Simulation summary

formula; space group; method; formation enthalpy [eV/atom]
La2Mg2NSb2; I4/mmm, no. 139; mBEEF; -1.11